formula & system & functional & remark & electron affinity [eV] \\
\hline
CrGaS2Br2 & sheet & HSE06 hybrid DFT & doubtful & 5.07 \\
HgNbSeS$_2$ & 2D form & DFT (PBEsol) & - & 4.63 \\
As$_2$Te$_3$ & 2D form, -0.75% uniaxial strain along a shortest lattice vector & HSE06 hybrid DFT & - & 3.88 \\
BiSb3Se6 & sheet & HSE06@PBE & - & 4.68 \\
ordered Sc$_2$S$_{1.5}$Se$_{1.5}$ & 2D form & WC & - & 5.01 \\
ZnSnBr6 & sheet, +2% biaxial strain in its plane & HSE06 hybrid DFT & - & 4.85 \\
gallium telluride GaTe & 2D form, +2.4% biaxial strain in its plane & r2SCAN meta-GGA & - & 3.82 \\
CrOBr & 2D form, -1.5% biaxial strain in its plane & r2SCAN meta-GGA & - & 4.58 \\
WSSe & sheet, +1% biaxial strain in its plane & DFT (PBEsol) & doubtful & 3.40 \\
SnSe2 & sheet & optB88-vdW & - & 5.54 \\
ordered Sn$_{0.5}$Ge$_{0.5}$S & 2D form, on the lattice of SnGeSe2 & DFT-LDA & doubtful & 3.51 \\
GeSb$_2$Se$_2$Te$_2$ & 2D form, +1.2% biaxial strain in its plane & HSE06@PBE & doubtful & 5.30 \\
GeWTe3 & sheet & DFT (PBE) & - & 4.19 \\
MgZnPI & 2D form, +1% uniaxial strain in its plane, at right angles to a shortest lattice vector & PW91 & doubtful & 2.19 \\
HfSeO & 2D form & DFT-LDA & doubtful & 3.22 \\
W$_2$MoS$_4$Se$_2$ & 2D form, +1.5% biaxial strain in its plane & DFT (PBEsol) & doubtful & 4.34 \\
BiGe$_2$SbS$_5$ & 2D form & r2SCAN meta-GGA & doubtful & 4.85 \\
Bi$_5$SbSeTe$_8$ & 2D form, +2% biaxial strain in its plane & DFT (PBE) & - & 4.82 \\
ordered In$_{0.5}$Ga$_{0.5}$Se & 2D form, +2.25% biaxial strain in its plane & PBE0@PBE & doubtful & 4.19 \\
tin bismuth niobium oxide Sn$_2$BiNbO$_6$ & 2D form, +1.6% biaxial strain in its plane & r2SCAN meta-GGA & - & 2.81 \\
HfTiAs$_2$Br$_2$ & 2D form, +4% biaxial strain in its plane & PBE+U & doubtful & 3.83 \\
CuInP$_2$Se$_6$ & 2D form & HSE06 hybrid DFT & - & 4.12 \\
ordered Hf$_{0.5}$Zr$_{0.5}$Se$_2$ & 2D form, +3% uniaxial strain along a shortest lattice vector, other dimensions held & rVV10 & - & 5.10 \\
SrBiTe$_2$F & 2D form & DFT-LDA & - & 4.66 \\